DFT results

- Pb5Se4Te (space group C2/m), (110) surface, 8.2 Å film: r2SCAN meta-GGA electron affinity 3.6 eV
- 2H-zinc(II) selenide (10-10), film thickness 3.4 Å: HSE06@PBE calculated band gap 3.3 eV; vs measured: bulk ZnSe (wurtzite, P63mc): band gap = 2.8 eV (300 K, direct)
- Ge4S2TeSe (space group Pc, #7): GLLB-SC conduction-band effective mass 0.33 m_e
- In2ScAlAs4 (11-20) (space group P3m1, #156), film thickness 6.3 Å: DFT-LDA VBM depth below vacuum 5.1 eV
- GaAlP2 (1 0 0) (space group P-4m2, #115), film thickness 5.8 Å: DFT (PBEsol) electron affinity 5.1 eV
- SnSiO4 (1 0 0) (space group P-42_1m, #113), film thickness 4.5 Å: r²SCAN+rVV10 VBM depth below vacuum 8.4 eV
- In2PAs (space group P-4m2, #115): DFT (PBE) lattice parameter a 4.299 Å, cell parameter along the c axis 6.074 Å
- SrAlSi (space group P-6m2, #187), aluminum-site indium (In_Al), substitution level 1/8: r2SCAN meta-GGA lattice parameter a 4.278 Å, cell parameter along the c axis 4.774 Å, average distance from the dopant site to its 3 nearest neighbors 2.561 Å, atomic volume change ΔΩ/Ω_0 1.213 %
- Sb3Ga3Se6Te2S, ultrathin sheet: DFT (PBE) (remark: doubtful) electron affinity 4.3 eV
- HfInC2 (space group P2/m): rev-vdW-DF2 (remark: doubtful: it includes the strain energy of another functional's geometry) formation energy from the elements 0.3 eV per atom
- Y2ScInN4 (space group R3m, #160): DFT (PBEsol) lowest q = 0 optical phonon frequency ν_opt (minus sign if imaginary) 91.93 cm-1
- In4Te2SeS (space group Pm, #6), ultrathin sheet, 2 layers thick: DFT-LDA electron affinity 4.7 eV